* LiMg2Hg2AlS6 in P1, No. 1: r²SCAN+rVV10 energy above the lowest-energy combination of other phases 60 meV/atom
* Ac2Pd6Si in Fm-3m, No. 225: r2SCAN meta-GGA crystallographic density Dx 10.47 g/cm³, cohesive energy 4.90 eV atom⁻¹, density of states at the Fermi level 0.195 per eV per atom
* Ba2InAsTe2 in Pnma, No. 62: r²SCAN+rVV10 computed bandgap energy 0.86 eV
* Pd3SnGe2 in Pnma, No. 62: r2SCAN meta-GGA net magnetic moment μ 0.00 Bohr magnetons per atom
* La32CTe23 in I-4, No. 82, (103) face: r²SCAN+rVV10 (remark: perhaps lowered by a distortion) surface energy γ 0.93 J/m²
* Na2MgSiSe4 in C2, No. 5, (110) face: r2SCAN meta-GGA surface energy γ 0.29 J/m²
* Dy2NiSi6 in Cmce, No. 64: r2SCAN meta-GGA (remark: 4f moments left out) net magnetic moment μ 0.00 Bohr magnetons per atom
* ScZrBi2 in Pnnm: r²SCAN+rVV10 volume 27.1 Å³ per atom
* PdAuRe2N4 in P-3m1, No. 164: r2SCAN meta-GGA crystallographic density Dx 13.30 g/cm³, energy above the lowest-energy combination of other phases -1 meV/atom, cohesive energy 5.33 eV atom⁻¹, density of states at the Fermi level 0.12 per eV per atom
* alpha-PbO2-type SnO2 in Pbcn: r2SCAN meta-GGA weighted surface energy of the Wulff shape 1.55 J/m², Wulff area ratio A_{hkl}/A_total for the dominant form 46 %, equilibrium morphology flatness 1.06, equilibrium crystal shape (ECS) elongation 1.07, Wulff crystal sphericity 0.94, 5 nm particle formation energy -1.705 eV atom⁻¹
* Zr2Mo3C5 in Cmcm, No. 63, (201) face: r2SCAN meta-GGA surface energy γ 2.60 J/m²
* ordered MgIn0.2Al1.8Te4 in I-4, No. 82: HSE06 hybrid DFT computed Eg (direct) 2.35 eV, computed SOC-corrected band gap 2.09 eV